Formula; Space group; Method; Mean atomic volume [Å3/atom]
CaNi5Si3; P4/mmm, #123; r²SCAN; 13.0
GdAg4Si2; Cmmm, #65; r²SCAN; 18.2
Hf2Pd2Hg; P4/mbm, #127; r²SCAN; 18.7
BaAu2In; Cmcm, #63; GGA-PBE; 27.6
CaAgCuF6; R-3, #148; r²SCAN; 14.7
Li3Ni5Si2; R-3m, #166; r²SCAN; 10.4
Ca4FeSe5; R-3m, #166; r²SCAN; 24.4
MnNiAs; P-62m; GGA-PBE; 13.3